When monoclinic Sr2(C2HO4)2(C2O4)·2H2O (No. 14) is calculated with r2SCAN+rVV10, the distance to the next valence band is 0.00 eV.

We ran r2SCAN+rVV10 on AgCuZrTe3 (C2/m) and found that its distance to the next valence band is 0.15 eV.